Calculated properties

r²SCAN predicts that NaLiCu₂O₄ [P1̄, no. 2] has an electronic permittivity of 5.64, a lowest optical vibration of 117 cm⁻¹, a highest vibration at Γ, with the longitudinal shift of 725 cm⁻¹ and a frequency of Li in step with its own copies of 274 cm⁻¹. r²SCAN predicts that silver niobium oxide (AgNbO₃) [R3c, no. 161] has an electronic permittivity of 6.06, a lowest optical vibration at Γ of 69 cm⁻¹, a highest vibration at Γ, with the longitudinal shift of 890 cm⁻¹ and a mean frequency of the polar vibrations of 125 cm⁻¹. r²SCAN gives ThB₂P₂O₁₀ [Cc, no. 9] an electronic permittivity of 2.49, a lowest optical vibration at Γ of 41 cm⁻¹ and a highest vibration at Γ, with the longitudinal shift of 1529 cm⁻¹. r²SCAN gives PbBi₂Se₄ [R3̄m, no. 166] an electronic permittivity of 16.05. r²SCAN gives Ba(BH4)Br [R3m] an electronic permittivity of 3.05. r²SCAN gives CsPbBiS3 [P3m1] an electronic permittivity of 8.25. HSE predicts that corundum-type Mg₄Nb₂O₉ has an electronic permittivity of 3.63, a lowest optical vibration at Γ of 89 cm⁻¹ and a highest vibration at Γ, with the longitudinal shift of 825 cm⁻¹. r²SCAN predicts that lutetium oxide fluoride (LuOF) [R3̄m, no. 166] has an electronic permittivity of 3.07. r²SCAN gives Cs₂PdC₂ [P3̄m1, no. 164] an electronic permittivity of 4.81, a lowest optical vibration at Γ of 27 cm⁻¹ and a highest vibration at Γ, with the longitudinal shift of 1860 cm⁻¹. r²SCAN predicts that UTiNb₂O₁₀ [Fddd, no. 70] has an electronic permittivity of 4.99, a lowest optical vibration at Γ of 50 cm⁻¹, a highest vibration at Γ, with the longitudinal shift of 1014 cm⁻¹ and a mean frequency of the polar vibrations of 164 cm⁻¹. r²SCAN gives potassium metaaluminate (KAlO₂) [Fd3̄m, no. 227] an electronic permittivity of 2.49, a lowest optical vibration at Γ of -177 cm⁻¹ and a highest vibration at Γ, with the longitudinal shift of 1024 cm⁻¹. r²SCAN predicts that Na₂(NO₂)(NO₃) [C2, no. 5] has an electronic permittivity of 2.24, a lowest optical vibration at Γ of 67 cm⁻¹, a highest vibration at Γ, with the longitudinal shift of 1463 cm⁻¹ and a mean frequency of the polar vibrations of 96 cm⁻¹. r²SCAN gives KNaBe₂F₆ [C2/c, no. 15] an electronic permittivity of 1.86. r²SCAN gives NbOCl3 [P-421m] an electronic permittivity of 3.85. r²SCAN gives TlAuHfTe₃ [P2₁/m, no. 11] an electronic permittivity of 12.90, a lowest optical vibration of 14 cm⁻¹, a highest vibration at Γ, with the longitudinal shift of 180 cm⁻¹, a largest principal refractive index of 3.89 and a mean Born charge of Tl of 2.56 e. r²SCAN gives SrCaTi₂O₆ [Pmc2₁, no. 26] an electronic permittivity of 5.45, a lowest optical vibration of 64 cm⁻¹, a highest vibration at Γ, with the longitudinal shift of 828 cm⁻¹, a largest principal refractive index of 2.35 and a largest principal Born charge of Ti of 6.83 e. r²SCAN predicts that SmBiV₂O₈ [I4̄m2, no. 119] has an electronic permittivity of 4.63, a lowest optical vibration of 80 cm⁻¹, a highest vibration at Γ, with the longitudinal shift of 945 cm⁻¹ and a width of negative permittivity between 770 and 1250 cm⁻¹ of 112 cm⁻¹. r²SCAN predicts that KPt₂S₃ [R3̄m, no. 166] has an electronic permittivity of 7.69. r²SCAN predicts that PbI2 [R3m] has an electronic permittivity of 5.60. When PbI2 (2H, P-3m1) is measured, the electronic permittivity is 5.9 (along c). r²SCAN gives ordered K₀.₅Li₀.₅Br [Cmc2₁, no. 36] an electronic permittivity of 2.61, a lowest optical vibration at Γ of 40 cm⁻¹, a highest vibration at Γ, with the longitudinal shift of 368 cm⁻¹ and a mean frequency of the polar vibrations of 72 cm⁻¹. r²SCAN predicts that NaSrAs [P-62m] has an electronic permittivity of 7.30, a lowest optical vibration at Γ of 89 cm⁻¹, a highest vibration at Γ, with the longitudinal shift of 217 cm⁻¹ and a mean frequency of the polar vibrations of 119 cm⁻¹. r²SCAN predicts that TlPb₂BiTe₄ [C2/m, no. 12] has an electronic permittivity of 23.61. r²SCAN gives AlSbO4 [I41md] an electronic permittivity of 3.67, a lowest optical vibration at Γ of 159 cm⁻¹, a highest vibration at Γ, with the longitudinal shift of 831 cm⁻¹ and a mean frequency of the polar vibrations of 354 cm⁻¹. r²SCAN gives orthorhombic LaScO3 [Pnma] an electronic permittivity of 4.63, a lowest optical vibration at Γ of 92 cm⁻¹, a highest vibration at Γ, with the longitudinal shift of 669 cm⁻¹, a lowest polar vibration of 105 cm⁻¹ and a static birefringence of 0.20.